DFT results

r²SCAN gives Zr2Fe2Zn (Immm) a logarithmic volume derivative of the magnetic moment of 1.63 and a bulk modulus of 117 GPa.
r2SCAN+U gives A-site-ordered perovskite SmCu₃Mn₄O₁₂ (remark: 4f moments left out) a logarithmic volume derivative of the magnetic moment of 0.76 and a bulk modulus of 218 GPa.
r²SCAN predicts that Sc6SbTe2 (Pnma) has a logarithmic volume derivative of the magnetic moment of 0.51 and a bulk modulus of 73.0 GPa.
r²SCAN predicts that Fe$_{2}$PdPt$_{4}$Cu (P4mm) has a logarithmic volume derivative of the magnetic moment of 0.40 and a bulk modulus of 217 GPa.
r²SCAN predicts that La$_{4}$RuSn$_{3}$ (Pmm2) has a logarithmic volume derivative of the magnetic moment of -0.08 and a bulk modulus of 56.3 GPa.
r²SCAN predicts that V$_{4}$Ru$_{5}$Zn (P4/mmm) has a logarithmic volume derivative of the magnetic moment of 5.31 and a bulk modulus of 243 GPa.
r²SCAN predicts that FeNiRh$_{4}$Al$_{2}$ (P4/mmm) has a logarithmic volume derivative of the magnetic moment of 0.45 and a bulk modulus of 218 GPa.
r²SCAN gives Zr2Cr30P19 (P-6) a logarithmic volume derivative of the magnetic moment of 2.33 and a bulk modulus of 109 GPa.